Relaxed structures from a DFT study of Sb at the Σ11 (332)[1-10] symmetric tilt grain boundary in bcc Mo

They can include metastable forms and reference structures, such as a clean host or a free molecule. Learned potentials proposed many of the starting structures, and made any amorphous part.

A periodic cell (Mo151Sb), relaxed in r2SCAN with the first 24 atoms held:
152
Lattice="8.9117 5.225 0 -8.9117 5.225 0 0 0 25.9668" pbc="T T T"
Mo 0 1.098 0.653
Mo -4.456 6.323 0.653
Mo 0 6.323 0.653
Mo 4.456 6.323 0.653
Mo -6.684 4.911 0.96
Mo -2.228 4.911 0.96
Mo 2.228 4.911 0.96
Mo 6.684 4.911 0.96
Mo -4.456 3.46 1.868
Mo 0 3.46 1.868
Mo 4.456 3.46 1.868
Mo 0 8.685 1.868
Mo 0 0.848 24.099
Mo -4.456 6.073 24.099
Mo 0 6.073 24.099
Mo 4.456 6.073 24.099
Mo -2.228 2.299 25.007
Mo 2.228 2.299 25.007
Mo -2.228 7.524 25.007
Mo 2.228 7.524 25.007
Mo -4.456 3.711 25.314
Mo 0 3.711 25.314
Mo 4.456 3.711 25.314
Mo 0 8.936 25.314
Mo -2.229 2.031 2.449
Mo 2.227 2.031 2.451
Mo -2.229 7.254 2.45
Mo 2.227 7.255 2.453
Mo 0.001 0.587 3.145
Mo -4.456 5.811 3.145
Mo 0.001 5.812 3.146
Mo 4.455 5.811 3.144
Mo -6.683 4.403 3.779
Mo -2.228 4.402 3.781
Mo 2.227 4.402 3.779
Mo 6.685 4.403 3.778
Mo -4.454 2.971 4.488
Mo -0.002 2.971 4.487
Mo 4.458 2.972 4.489
Mo -0.004 8.197 4.489
Mo -2.226 1.546 5.132
Mo 2.229 1.55 5.135
Mo -2.226 6.772 5.135
Mo 2.232 6.775 5.135
Mo 0.003 0.121 5.811
Mo -4.457 5.345 5.811
Mo 0.003 5.344 5.813
Mo 4.456 5.346 5.811
Mo -6.679 3.916 6.479
Mo -2.225 3.92 6.488
Mo 2.225 3.917 6.48
Mo -2.226 9.143 6.488
Mo -4.455 7.717 7.149
Mo 0.007 7.716 7.148
Mo -0.003 2.494 7.155
Mo 4.466 7.72 7.156
Mo -6.679 6.288 7.839
Mo -2.227 6.284 7.829
Mo 2.229 6.288 7.839
Mo 6.687 6.288 7.836
Mo -4.458 4.865 8.482
Mo 0.009 4.865 8.484
Mo 4.447 4.869 8.466
Mo 0.016 10.093 8.466
Mo -2.224 3.443 9.192
Mo 2.215 3.423 9.182
Mo 2.251 8.649 9.181
Mo -2.224 8.668 9.164
Mo -0.002 2.033 9.828
Mo -4.456 7.245 9.799
Mo 0.006 7.245 9.798
Mo 4.466 7.256 9.827
Mo -6.688 5.798 10.53
Mo -2.224 5.808 10.52
Mo 2.241 5.797 10.531
Mo 6.689 5.805 10.498
Mo -4.446 4.384 11.107
Mo -0.001 4.384 11.107
Mo 4.407 4.386 11.06
Mo 0.058 9.612 11.06
Mo -2.225 2.941 12.02
Mo 2.202 2.89 12.017
Mo 2.26 8.116 12.011
Sb -2.224 8.288 12.179
Mo -0.032 1.517 12.332
Mo -4.5 6.739 12.343
Mo 0.051 6.74 12.342
Mo 4.493 6.743 12.331
Mo -4.473 4.14 13.632
Mo 0.018 4.143 13.631
Mo 4.444 4.136 13.642
Mo 0.016 9.361 13.645
Mo -2.228 5.519 13.986
Mo -6.693 5.557 13.957
Mo 2.241 5.556 13.96
Mo 6.686 5.589 14.048
Mo 0.015 1.779 14.854
Mo -4.451 6.982 14.889
Mo -0.006 6.982 14.889
Mo 4.443 7.003 14.854
Mo -2.227 3.216 15.427
Mo 2.235 3.199 15.448
Mo 2.224 8.421 15.448
Mo -2.227 8.426 15.492
Mo -4.463 4.635 16.145
Mo 0.009 4.635 16.145
Mo 4.447 4.639 16.15
Mo 0.011 9.864 16.15
Mo -2.229 6.043 16.791
Mo -6.683 6.051 16.782
Mo 2.227 6.051 16.782
Mo 6.683 6.055 16.775
Mo -0.001 2.256 17.48
Mo -4.46 7.477 17.495
Mo 0.006 7.476 17.495
Mo 4.46 7.482 17.481
Mo -2.228 3.678 18.133
Mo 2.226 3.679 18.14
Mo -2.228 8.902 18.125
Mo 2.228 8.903 18.139
Mo -4.456 5.104 18.814
Mo 0.001 5.104 18.814
Mo 4.457 5.109 18.812
Mo 0.001 10.334 18.812
Mo -2.228 1.306 19.484
Mo 2.226 1.308 19.485
Mo -2.228 6.529 19.488
Mo 2.23 6.532 19.485
Mo -4.455 2.733 20.155
Mo -0.002 2.733 20.155
Mo 4.457 2.734 20.155
Mo -0.003 7.96 20.156
Mo -6.684 4.161 20.832
Mo -2.228 4.162 20.832
Mo 2.228 4.161 20.832
Mo 6.684 4.162 20.834
Mo 0 0.359 21.48
Mo -4.459 5.583 21.48
Mo 0 5.583 21.48
Mo 4.454 5.584 21.48
Mo -2.227 1.791 22.186
Mo 2.228 1.79 22.187
Mo -2.228 7.014 22.189
Mo 2.229 7.016 22.187
Mo -4.456 3.199 22.821
Mo -0.001 3.199 22.821
Mo 4.454 3.198 22.823
Mo 0 8.423 22.823
Mo -6.685 4.644 23.519
Mo -2.228 4.645 23.518
Mo 2.228 4.644 23.518
Mo 6.683 4.645 23.515

A periodic cell (Mo151Sb), relaxed in r2SCAN with the first 24 atoms held:
152
Lattice="8.9117 5.225 0 -8.9117 5.225 0 0 0 25.9668" pbc="T T T"
Mo 0 1.098 0.653
Mo -4.456 6.323 0.653
Mo 0 6.323 0.653
Mo 4.456 6.323 0.653
Mo -6.684 4.911 0.96
Mo -2.228 4.911 0.96
Mo 2.228 4.911 0.96
Mo 6.684 4.911 0.96
Mo -4.456 3.46 1.868
Mo 0 3.46 1.868
Mo 4.456 3.46 1.868
Mo 0 8.685 1.868
Mo 0 0.848 24.099
Mo -4.456 6.073 24.099
Mo 0 6.073 24.099
Mo 4.456 6.073 24.099
Mo -2.228 2.299 25.007
Mo 2.228 2.299 25.007
Mo -2.228 7.524 25.007
Mo 2.228 7.524 25.007
Mo -4.456 3.711 25.314
Mo 0 3.711 25.314
Mo 4.456 3.711 25.314
Mo 0 8.936 25.314
Mo 2.226 2.016 2.449
Mo -2.228 7.243 2.441
Mo 2.227 7.243 2.448
Mo -2.229 2.017 2.451
Mo -0.002 0.574 3.148
Mo 4.456 5.798 3.148
Mo -4.454 5.799 3.151
Mo -0.004 5.799 3.152
Mo -6.684 4.383 3.781
Mo -2.227 4.382 3.783
Mo 2.23 4.383 3.781
Mo 6.684 4.378 3.781
Mo -4.456 2.95 4.489
Mo -0.003 2.949 4.489
Mo 4.457 2.947 4.487
Mo -0.003 8.172 4.487
Mo -2.226 1.52 5.145
Mo 2.224 1.52 5.136
Mo -2.227 6.742 5.143
Mo 2.233 6.744 5.136
Mo -0.004 0.09 5.812
Mo -4.457 5.31 5.812
Mo 0.004 5.311 5.812
Mo 4.462 5.315 5.812
Mo -2.228 3.879 6.487
Mo 2.222 3.88 6.49
Mo -2.226 9.104 6.49
Mo 2.233 9.104 6.49
Mo -4.461 7.68 7.136
Mo 0.009 7.681 7.137
Mo 0.001 2.448 7.158
Mo 4.458 7.672 7.156
Mo -6.698 6.23 7.832
Mo -2.228 6.245 7.831
Mo 2.244 6.23 7.833
Mo 6.684 6.247 7.846
Mo -4.452 4.819 8.468
Mo -0.003 4.82 8.467
Mo 4.463 4.824 8.48
Mo -0.003 10.051 8.482
Mo -2.227 3.361 9.213
Mo 2.241 3.359 9.175
Mo -2.226 8.616 9.182
Mo 2.22 8.586 9.174
Mo -0.006 1.959 9.823
Mo -4.504 7.204 9.769
Mo 0.05 7.207 9.772
Mo 4.464 7.183 9.822
Mo -6.696 5.721 10.542
Mo 2.245 5.723 10.537
Mo 6.686 5.714 10.591
Sb -2.225 5.78 10.75
Mo 4.464 4.283 11.047
Mo -0.004 9.507 11.047
Mo -4.531 4.259 11.06
Mo 0.084 4.257 11.06
Mo 2.242 2.862 12.092
Mo 2.224 8.085 12.105
Mo 0.019 1.449 12.32
Mo -4.448 6.683 12.304
Mo -0.002 6.682 12.306
Mo 4.44 6.675 12.32
Mo -2.223 2.804 12.611
Mo -2.223 8.106 12.703
Mo -4.416 4.188 13.617
Mo -0.034 4.189 13.617
Mo 4.463 4.206 13.593
Mo 0.004 9.431 13.592
Mo -6.667 5.609 14.02
Mo 2.22 5.606 14.019
Mo -2.224 5.662 14.137
Mo 6.688 5.679 14.053
Mo 0.021 1.843 14.829
Mo -4.478 7.072 14.822
Mo 0.028 7.071 14.821
Mo 4.442 7.07 14.829
Mo 2.227 3.258 15.428
Mo 2.236 8.483 15.429
Mo -2.225 3.246 15.476
Mo -2.223 8.487 15.458
Mo 4.459 4.693 16.142
Mo 0.005 9.916 16.142
Mo -4.459 4.689 16.154
Mo 0.01 4.687 16.153
Mo -6.682 6.098 16.789
Mo -2.225 6.099 16.776
Mo 2.23 6.098 16.788
Mo 6.687 6.101 16.785
Mo 0.008 2.302 17.482
Mo -4.456 7.531 17.479
Mo 0.008 7.531 17.478
Mo 4.454 7.527 17.483
Mo -2.226 3.718 18.148
Mo 2.232 3.724 18.136
Mo -2.226 8.943 18.143
Mo 2.229 8.948 18.136
Mo -4.45 5.146 18.815
Mo -0.002 5.147 18.816
Mo 4.46 5.145 18.814
Mo 0.001 10.37 18.815
Mo -2.226 1.345 19.488
Mo 2.229 1.342 19.485
Mo -2.226 6.572 19.49
Mo 2.228 6.566 19.485
Mo -4.46 2.761 20.155
Mo 0.005 2.762 20.154
Mo 4.452 2.762 20.154
Mo 0.005 7.988 20.154
Mo -6.682 4.187 20.831
Mo -2.227 4.188 20.837
Mo 2.23 4.187 20.83
Mo 6.684 4.19 20.834
Mo -0.001 0.379 21.48
Mo -4.457 5.603 21.481
Mo 0 5.603 21.482
Mo 4.456 5.604 21.48
Mo -2.227 1.81 22.187
Mo 2.229 1.807 22.187
Mo -2.227 7.035 22.185
Mo 2.228 7.032 22.188
Mo -4.458 3.211 22.823
Mo 0.002 3.211 22.822
Mo 4.455 3.211 22.821
Mo 0 8.436 22.821
Mo -6.684 4.654 23.518
Mo -2.229 4.654 23.518
Mo 2.228 4.654 23.518
Mo 6.683 4.654 23.518

A periodic cell (Mo151Sb), relaxed in r2SCAN with the first 24 atoms held:
152
Lattice="8.9117 5.225 0 -8.9117 5.225 0 0 0 25.9668" pbc="T T T"
Mo 0 1.098 0.653
Mo -4.456 6.323 0.653
Mo 0 6.323 0.653
Mo 4.456 6.323 0.653
Mo -6.684 4.911 0.96
Mo -2.228 4.911 0.96
Mo 2.228 4.911 0.96
Mo 6.684 4.911 0.96
Mo -4.456 3.46 1.868
Mo 0 3.46 1.868
Mo 4.456 3.46 1.868
Mo 0 8.685 1.868
Mo 0 0.848 24.099
Mo -4.456 6.073 24.099
Mo 0 6.073 24.099
Mo 4.456 6.073 24.099
Mo -2.228 2.299 25.007
Mo 2.228 2.299 25.007
Mo -2.228 7.524 25.007
Mo 2.228 7.524 25.007
Mo -4.456 3.711 25.314
Mo 0 3.711 25.314
Mo 4.456 3.711 25.314
Mo 0 8.936 25.314
Mo -2.228 2.032 2.449
Mo 2.226 2.032 2.444
Mo -2.228 7.256 2.443
Mo 2.227 7.257 2.449
Mo 0.001 0.591 3.145
Mo -4.457 5.814 3.144
Mo 0 5.815 3.145
Mo 4.456 5.816 3.142
Mo -6.685 4.408 3.775
Mo -2.227 4.408 3.777
Mo 2.227 4.408 3.778
Mo 6.685 4.409 3.779
Mo -4.455 2.975 4.486
Mo 0.001 2.975 4.483
Mo 4.456 2.978 4.474
Mo -0.001 8.201 4.484
Mo -2.226 1.555 5.131
Mo 2.232 1.557 5.136
Mo -2.228 6.781 5.134
Mo 2.231 6.779 5.131
Mo 0.003 0.128 5.813
Mo 4.456 5.348 5.811
Mo -4.456 5.35 5.807
Mo 0.001 5.353 5.814
Mo -6.685 3.927 6.477
Mo -2.221 3.928 6.478
Mo 2.227 3.926 6.478
Mo 6.689 3.927 6.48
Mo -4.451 7.73 7.143
Mo 0.004 2.502 7.152
Mo 0.002 7.727 7.15
Mo 4.46 7.721 7.151
Mo -6.684 6.297 7.831
Mo -2.224 6.297 7.83
Mo 2.232 6.304 7.826
Mo 6.686 6.304 7.824
Mo -4.452 4.872 8.451
Mo -0.005 4.881 8.488
Mo 4.46 4.87 8.479
Mo 0.015 10.105 8.488
Mo -2.217 3.442 9.173
Mo 2.223 3.46 9.177
Mo -2.213 8.684 9.177
Mo 2.225 8.666 9.171
Mo -4.452 7.27 9.741
Mo -0.005 2.033 9.82
Mo 4.461 7.24 9.812
Mo 0.011 7.258 9.82
Mo -6.663 5.835 10.532
Mo -2.236 5.832 10.531
Mo 2.228 5.83 10.515
Mo 6.693 5.83 10.512
Mo -4.454 4.316 11.048
Mo -0.008 4.407 11.112
Mo 4.462 4.416 11.131
Mo 0.019 9.632 11.109
Mo -2.217 2.945 11.997
Mo 2.142 3.019 11.955
Mo -2.136 8.247 11.957
Mo 2.225 8.167 11.993
Mo -0.008 1.541 12.341
Mo 0.014 6.767 12.34
Mo 4.46 6.763 12.33
Sb -4.449 6.706 12.368
Mo -4.456 4.117 13.643
Mo -0.009 4.126 13.639
Mo 4.453 4.097 13.645
Mo 0.011 9.352 13.639
Mo 2.248 5.513 13.938
Mo 6.668 5.513 13.937
Mo -6.727 5.525 13.991
Mo -2.179 5.527 13.992
Mo -0.009 1.751 14.873
Mo 0.01 6.977 14.871
Mo 4.458 6.97 14.854
Mo -4.454 6.958 14.976
Mo -2.232 3.178 15.445
Mo 2.217 3.176 15.446
Mo -2.214 8.403 15.442
Mo 2.235 8.405 15.445
Mo 0.005 4.625 16.145
Mo 4.457 4.623 16.141
Mo -0.003 9.851 16.146
Mo -4.454 4.612 16.165
Mo -6.691 6.027 16.792
Mo -2.22 6.026 16.792
Mo 2.234 6.033 16.776
Mo 6.679 6.032 16.777
Mo -0.001 2.243 17.488
Mo -4.454 7.477 17.517
Mo 0.003 7.468 17.488
Mo 4.457 7.463 17.484
Mo -2.226 3.665 18.137
Mo 2.226 3.666 18.137
Mo -2.225 8.89 18.136
Mo 2.226 8.889 18.137
Mo -4.455 5.09 18.821
Mo 0.003 5.095 18.816
Mo 4.457 5.097 18.812
Mo 0 10.32 18.817
Mo -6.686 6.522 19.488
Mo -2.225 6.522 19.489
Mo 2.228 6.52 19.484
Mo 6.685 6.521 19.483
Mo -4.455 2.724 20.157
Mo 0 2.725 20.158
Mo 4.455 2.725 20.163
Mo 0 7.95 20.157
Mo -6.684 4.152 20.834
Mo -2.226 4.153 20.835
Mo 2.229 4.155 20.835
Mo 6.685 4.155 20.834
Mo -0.002 0.354 21.482
Mo -4.456 5.577 21.482
Mo 0.001 5.579 21.482
Mo 4.455 5.58 21.482
Mo -2.227 1.786 22.188
Mo 2.228 1.784 22.189
Mo -2.225 7.01 22.189
Mo 2.229 7.011 22.188
Mo -4.456 3.196 22.823
Mo 0 3.196 22.823
Mo 4.456 3.196 22.822
Mo 0 8.421 22.822
Mo -6.685 4.641 23.517
Mo -2.227 4.642 23.517
Mo 2.228 4.642 23.518
Mo 6.683 4.641 23.519

A periodic cell (Mo151Sb), relaxed in r2SCAN with the first 24 atoms held:
152
Lattice="8.9117 5.225 0 -8.9117 5.225 0 0 0 25.9668" pbc="T T T"
Mo 0 1.098 0.653
Mo -4.456 6.323 0.653
Mo 0 6.323 0.653
Mo 4.456 6.323 0.653
Mo -6.684 4.911 0.96
Mo -2.228 4.911 0.96
Mo 2.228 4.911 0.96
Mo 6.684 4.911 0.96
Mo -4.456 3.46 1.868
Mo 0 3.46 1.868
Mo 4.456 3.46 1.868
Mo 0 8.685 1.868
Mo 0 0.848 24.099
Mo -4.456 6.073 24.099
Mo 0 6.073 24.099
Mo 4.456 6.073 24.099
Mo -2.228 2.299 25.007
Mo 2.228 2.299 25.007
Mo -2.228 7.524 25.007
Mo 2.228 7.524 25.007
Mo -4.456 3.711 25.314
Mo 0 3.711 25.314
Mo 4.456 3.711 25.314
Mo 0 8.936 25.314
Mo -2.227 2.013 2.449
Mo 2.226 2.009 2.441
Mo -2.228 7.235 2.443
Mo 2.226 7.236 2.447
Mo 0 0.564 3.147
Mo -4.456 5.79 3.149
Mo -0.001 5.789 3.147
Mo 4.456 5.792 3.142
Mo -6.684 4.371 3.78
Mo -2.227 4.372 3.78
Mo 2.23 4.373 3.784
Mo 6.682 4.371 3.783
Mo -4.458 2.932 4.486
Mo 0.001 2.934 4.487
Mo 4.453 2.932 4.482
Mo -0.002 8.159 4.488
Mo -2.223 1.5 5.139
Mo 2.224 1.501 5.136
Mo -2.222 6.727 5.138
Mo 2.224 6.725 5.138
Mo -0.004 0.065 5.812
Mo -4.456 5.284 5.811
Mo 0.002 5.291 5.814
Mo 4.457 5.294 5.806
Mo -2.226 3.863 6.48
Mo 2.224 3.856 6.487
Mo -2.226 9.08 6.487
Mo 2.226 9.088 6.482
Mo -4.455 7.642 7.119
Mo 4.456 7.643 7.146
Mo 0.012 2.428 7.162
Mo -0.009 7.655 7.162
Mo -6.699 6.205 7.831
Mo -2.216 6.205 7.833
Mo 2.217 6.225 7.839
Mo 6.694 6.224 7.84
Mo 4.456 4.806 8.396
Mo -4.455 4.761 8.465
Mo -0.007 4.788 8.482
Mo 0.006 10.014 8.483
Mo -2.219 3.356 9.186
Mo 2.247 3.359 9.202
Mo -2.245 8.581 9.201
Mo 2.22 8.581 9.187
Mo -4.459 7.036 9.712
Mo 0.012 1.93 9.803
Mo -0.013 7.155 9.806
Mo 4.455 7.171 9.807
Mo -6.692 5.661 10.608
Mo -2.218 5.662 10.611
Mo 2.172 5.74 10.572
Mo 6.741 5.744 10.572
Mo -4.456 4.235 11.011
Mo 0 4.243 11.031
Sb 4.46 4.153 11.032
Mo 0 9.468 11.029
Mo 0.006 1.466 12.309
Mo -4.452 6.696 12.294
Mo 0.005 6.689 12.311
Mo 4.458 6.671 12.3
Mo -2.241 2.837 12.546
Mo 2.258 8.06 12.549
Mo 2.18 2.839 12.619
Mo -2.162 8.062 12.615
Mo -4.445 4.264 13.548
Mo 4.465 4.241 13.649
Mo 0 4.256 13.575
Mo 0.021 9.482 13.572
Mo -6.67 5.69 14.089
Mo -2.223 5.689 14.09
Mo 2.224 5.686 14.095
Mo 6.706 5.685 14.09
Mo 0.005 1.897 14.818
Mo -4.447 7.115 14.822
Mo 0.01 7.123 14.817
Mo 4.464 7.123 14.8
Mo -2.227 3.296 15.445
Mo 2.244 8.522 15.445
Mo 2.233 3.292 15.462
Mo -2.216 8.517 15.461
Mo -4.449 4.726 16.142
Mo 0.009 9.954 16.15
Mo 0.005 4.728 16.151
Mo 4.463 4.738 16.176
Mo -6.678 6.136 16.794
Mo -2.221 6.136 16.794
Mo 2.234 6.139 16.794
Mo 6.69 6.139 16.793
Mo 0.004 2.337 17.485
Mo -4.449 7.559 17.486
Mo 0.009 7.562 17.483
Mo 4.462 7.566 17.48
Mo -2.223 3.752 18.142
Mo 2.23 3.752 18.147
Mo -2.22 8.977 18.146
Mo 2.234 8.976 18.142
Mo -4.45 5.174 18.819
Mo 0.005 5.173 18.819
Mo 4.46 5.175 18.822
Mo 0.005 10.399 18.819
Mo -2.225 1.37 19.493
Mo 2.23 1.368 19.492
Mo -2.224 6.593 19.492
Mo 2.231 6.595 19.494
Mo -4.453 2.786 20.156
Mo 0.001 2.783 20.157
Mo 4.459 2.783 20.157
Mo 0.004 8.008 20.156
Mo -6.681 4.208 20.836
Mo -2.226 4.208 20.836
Mo 2.23 4.207 20.837
Mo 6.687 4.208 20.837
Mo 0.001 0.394 21.483
Mo -4.455 5.619 21.483
Mo 0 5.619 21.484
Mo 4.457 5.62 21.485
Mo -2.227 1.821 22.188
Mo 2.229 1.821 22.188
Mo -2.226 7.046 22.188
Mo 2.23 7.046 22.188
Mo -4.455 3.22 22.824
Mo 0 3.219 22.823
Mo 4.456 3.22 22.823
Mo 0.001 8.445 22.824
Mo -6.684 4.662 23.518
Mo -2.228 4.661 23.518
Mo 2.228 4.661 23.519
Mo 6.684 4.66 23.518

A periodic cell (Mo151Sb), relaxed in r2SCAN with the first 24 atoms held:
152
Lattice="8.9117 5.225 0 -8.9117 5.225 0 0 0 25.9668" pbc="T T T"
Mo 0 1.098 0.653
Mo -4.456 6.323 0.653
Mo 0 6.323 0.653
Mo 4.456 6.323 0.653
Mo -6.684 4.911 0.96
Mo -2.228 4.911 0.96
Mo 2.228 4.911 0.96
Mo 6.684 4.911 0.96
Mo -4.456 3.46 1.868
Mo 0 3.46 1.868
Mo 4.456 3.46 1.868
Mo 0 8.685 1.868
Mo 0 0.848 24.099
Mo -4.456 6.073 24.099
Mo 0 6.073 24.099
Mo 4.456 6.073 24.099
Mo -2.228 2.299 25.007
Mo 2.228 2.299 25.007
Mo -2.228 7.524 25.007
Mo 2.228 7.524 25.007
Mo -4.456 3.711 25.314
Mo 0 3.711 25.314
Mo 4.456 3.711 25.314
Mo 0 8.936 25.314
Mo 2.228 2.005 2.446
Mo -2.229 7.232 2.449
Mo 2.228 7.23 2.446
Mo -2.229 2.002 2.451
Mo 0.002 0.559 3.152
Mo -4.458 5.787 3.151
Mo 0.001 5.787 3.152
Mo 4.453 5.784 3.152
Mo -6.681 4.362 3.783
Mo -2.227 4.366 3.79
Mo 2.226 4.362 3.784
Mo 6.685 4.363 3.789
Mo -4.455 2.93 4.489
Mo -0.004 2.93 4.488
Mo 4.455 2.924 4.486
Mo -0.001 8.149 4.486
Mo -2.227 1.492 5.136
Mo -2.228 6.712 5.139
Mo 2.235 1.492 5.151
Mo 2.222 6.717 5.152
Mo 0.005 0.062 5.801
Mo -4.46 5.278 5.821
Mo 0.004 5.279 5.823
Mo 4.451 5.287 5.801
Mo -2.228 3.843 6.496
Mo 2.222 3.838 6.482
Mo -2.229 9.07 6.486
Mo 2.232 9.062 6.484
Mo -0.009 7.641 7.149
Mo -0.003 2.418 7.152
Mo -4.446 7.64 7.15
Mo 4.462 7.642 7.154
Mo -6.703 6.183 7.839
Mo 2.246 6.181 7.84
Mo 6.684 6.206 7.837
Mo -2.23 6.154 7.862
Mo -4.469 4.76 8.49
Mo 0.014 4.761 8.49
Mo 4.418 4.795 8.459
Mo 0.038 10.021 8.46
Mo -2.227 3.338 9.223
Mo 2.223 3.313 9.191
Mo 2.233 8.539 9.188
Sb -2.228 8.522 9.367
Mo 0.012 1.899 9.793
Mo -4.553 7.064 9.798
Mo 0.097 7.063 9.798
Mo 4.442 7.122 9.792
Mo -6.7 5.628 10.672
Mo -2.229 5.584 10.677
Mo 2.245 5.628 10.673
Mo 6.683 5.768 10.654
Mo -4.48 4.182 11.02
Mo 0.024 4.183 11.02
Mo 4.491 4.206 10.994
Mo -0.031 9.432 10.995
Mo -0.002 1.474 12.298
Mo -4.428 6.699 12.309
Mo -0.024 6.698 12.311
Mo 4.46 6.699 12.298
Mo -2.223 2.883 12.561
Mo 2.235 2.852 12.555
Mo 2.229 8.076 12.555
Mo -2.222 8.103 12.702
Mo 4.449 4.278 13.54
Mo 0.017 9.503 13.54
Mo -4.45 4.284 13.55
Mo 0.006 4.282 13.55
Mo -6.671 5.706 14.087
Mo -2.223 5.704 14.115
Mo 2.225 5.707 14.087
Mo 6.69 5.714 14.088
Mo 0.006 1.917 14.798
Mo -4.462 7.141 14.808
Mo 0.016 7.141 14.809
Mo 4.46 7.142 14.798
Mo -2.223 3.312 15.442
Mo 2.23 3.314 15.439
Mo -2.223 8.542 15.436
Mo 2.235 8.539 15.439
Mo -4.451 4.739 16.144
Mo 0.005 4.739 16.144
Mo 4.459 4.745 16.141
Mo 0.007 9.969 16.141
Mo -6.682 6.151 16.789
Mo -2.225 6.152 16.789
Mo 2.233 6.152 16.79
Mo 6.688 6.154 16.786
Mo 0.006 2.35 17.472
Mo -4.451 7.576 17.474
Mo 0.004 7.576 17.473
Mo 4.458 7.575 17.472
Mo -2.224 3.763 18.139
Mo 2.231 3.764 18.136
Mo -2.225 8.989 18.138
Mo 2.232 8.989 18.137
Mo -4.453 5.184 18.813
Mo 0.002 5.184 18.812
Mo 4.459 5.185 18.811
Mo 0.002 10.41 18.812
Mo -2.226 1.38 19.484
Mo 2.229 1.379 19.485
Mo -2.226 6.605 19.488
Mo 2.23 6.604 19.485
Mo -4.455 2.791 20.151
Mo 0.001 2.792 20.151
Mo 4.456 2.791 20.15
Mo 0.002 8.016 20.15
Mo -6.683 4.214 20.832
Mo -2.227 4.214 20.833
Mo 2.229 4.215 20.831
Mo 6.685 4.215 20.831
Mo 0 0.4 21.479
Mo -4.456 5.625 21.48
Mo 0 5.625 21.48
Mo 4.455 5.625 21.479
Mo -2.227 1.826 22.184
Mo 2.228 1.826 22.184
Mo -2.227 7.052 22.184
Mo 2.229 7.051 22.185
Mo -4.456 3.223 22.822
Mo 0 3.223 22.822
Mo 4.457 3.224 22.821
Mo -0.001 8.449 22.822
Mo -6.684 4.664 23.515
Mo -2.228 4.663 23.515
Mo 2.227 4.663 23.516
Mo 6.683 4.664 23.516
